DFT results

According to r2SCAN ΔSCF, an O atom (neighbours Ga at 1.84 Å (which has 4 O), Ga at 1.85 Å (4 O), Zn at 2.05 Å (5 O); 3.44 Å from the defect) at an O vacancy (charge 0; the missing O was bonded to 2 In and 1 Ga; nearest metals In at 1.5 Å, In at 2.0 Å, Ga at 2.9 Å, Ga at 3.2 Å and In at 3.2 Å) in InGaZnO4 in a low-density amorphous state at 5.53 g/cm³ (remark: not checked against measurements; a learned potential made the glass) has a core-level O 1s binding-energy shift (relative to its element's mean in the defect-free film) of -0.07 eV.
At the PBEsol ΔSCF on r2SCAN+rVV10 geometries level, an O atom (in C4H11O3Si; bonded to C and Si) of the adsorbed product of the step O-Si(OEt)3* + H2O → O-Si(OH)(OEt)2* + EtOH (earlier: Si(OEt)4 binds at O-H and loses OEt as EtOH) on amorphous SiO2 with 4.1 OH per nm² (coverage 0.69 per nm²) (remark: not checked against measurements; one small patch, and a learned potential made the glass; the surface is metastable, as it has a lower form; the product may have lower forms) shows a core-level O 1s binding-energy shift (relative to O bonded to C and Si in gaseous Si(OEt)4) of 0.20 eV.
At the LAK ΔSCF on r2SCAN geometries level, an O atom (neighbours Zn at 1.97 Å (which has 3 O), Zn at 1.97 Å (4 O), Zn at 1.98 Å (4 O), In at 2.13 Å (5 O); 3.66 Å from the defect) at an O vacancy holding one H (charge +1; as H on metal; the missing O was bonded to 1 In and 3 Zn; nearest metals Zn at 1.9 Å, Zn at 2.0 Å, In at 2.4 Å, Zn at 2.8 Å and Zn at 3.1 Å) in amorphous In-Zn oxide (In:Zn = 1:5) (remark: not checked against measurements; a learned potential made the glass; without the cell's charged background, about 0.2 eV higher per unit of positive charge) shows a core-level O 1s binding-energy shift (relative to its element's mean in the defect-free film) of 0.63 eV.
At the r2SCAN ΔSCF on HSE06 geometries level, an O atom (bonded to 2 Si at 1.60 to 1.68 Å with an angle of 153°; 2.5 Å from the defect's centre; 0.3 Å into the amorphous SiO2 from the interface) at a regular Si-Si bond with added H (charge -1; 1.2 Å into the Si from the interface) in a stack of nitrided SiO2/Si(001) (remark: atoms' shifts narrowly missed their lab check; one small model of the interface; atoms move off their sites) shows a core-level O 1s binding-energy shift (relative to the mean line inside the amorphous SiO2 without the defect) of -1.51 eV.
At the HSE06 ΔSCF on r2SCAN geometries level, an O atom (neighbours Zn at 1.92 Å (which has 4 O), Zn at 1.97 Å (4 O), Zn at 2.01 Å (4 O), In at 2.29 Å (6 O)) in amorphous indium gallium zinc oxide with an atomic ratio of In:Ga:Zn = 1:1:2 (pristine structure from quench run 6) (remark: not checked against measurements; a learned potential made the glass) shows a core-level O 1s binding-energy shift (relative to its element's mean in the defect-free film) of -0.15 eV.
At the PBEsol ΔSCF on r2SCAN+rVV10 geometries level, an O atom (bonded to Mo; accepting an H bond from N; one of 2 alike) of intact adsorbed MoO2Cl2 on AlN(0001) with 0.75 ML NH2 and 0.25 ML NH3 together capping every top Al atom (adsorbed at a surface density of 1.00 × 10¹⁴ per cm²) (remark: not checked against measurements; the slab has an unscreened polarization field; less sure, as electrons probably drifted into a level that the hole pulls down) shows a core-level O 1s binding-energy shift (relative to O bonded to Mo in gaseous MoO2Cl2) of -3.19 eV.
At the HSE06 ΔSCF on r2SCAN+rVV10 geometries level, an O atom (bonded to C and Si, and to Al of the surface) of intact adsorbed Si(OEt)4 on clean α-Al2O3(0001) slab (adsorbed at a surface density of 0.73 × 10¹⁴ per cm²) (remark: not checked against measurements) shows a core-level O 1s binding-energy shift (relative to O bonded to C and Si in gaseous Si(OEt)4) of 1.39 eV.